Simulation summary

At the LDA level, rhombohedral Al<sub>6</sub>WO<sub>12</sub> (R-3, No. 148) shows a calculated band gap of 3.07 eV.
According to mBEEF, tetragonal CdVPd<sub>2</sub> (P4/mmm, No. 123) (cell parameters taken from MgVPd<sub>2</sub>) has a density of states within about 0.2 eV of the Fermi level of 0.768 states/eV per atom and a mean Fermi velocity of 3.815 10⁵ m/s.
At the LDA level, tetragonal ZnIn<sub>2</sub>SnP<sub>4</sub> (I-42m, No. 121) shows a bulk modulus of 74 GPa.
According to MS-PBEl, orthorhombic Re<sub>5</sub>Ga (Cmmm, No. 65) (under biaxial strain of -3% in the (100) plane) has a density of states within about 0.2 eV of the Fermi level of 0.909 states/eV per atom.